Compound & Space group & Case & Theory & Result \\
\hline
Nb₂Ni & I4/mcm & - & vdW-DF3-opt2 & D(E) averaged from about 0.2 eV below to about 0.2 eV above E_F 1.218 states/eV per atom \\
SrIr₂As₂ & I4/mmm & - & rev-vdW-DF2 & average volume per atom 20.3 Å^3/atom \\
NbVRu & Cm & - & WC & computed band gap 0.00 eV \\
ordered Sc₂In₀.₅Ga₀.₅ & Amm2 & - & r2SCAN & a 6.205 Å; b lattice parameter 4.932 Å; length of lattice vector c 8.522 Å; volumetric mass density 4.640 g/cm³; mean nearest-neighbour distance 2.912 Å; average nearest-neighbor distance around Ga (CN = 11) 3.100 Å \\
AuAs & I4/mmm & on the lattice of AuSb & HSE06 & computed band gap 0.00 eV \\
In₃GaAl₂Sb₆ & P4̄m2 & - & PBE0+SOC & computed band gap 1.29 eV \\
Y2PtAg & Amm2 & - & PBEsol & Poisson's ratio from the Hill-averaged bulk and shear moduli 0.361; polycrystalline P-wave velocity 3.811 km s⁻¹; speed of sound (shear waves, polycrystal) 1.776 km s⁻¹; Debye temperature from elastic wave velocities 211.0 K \\
ScRhNiGa & F-43m & - & PET-OMat-S (machine-learned potential) & average volume per atom 14.6 Å^3/atom \\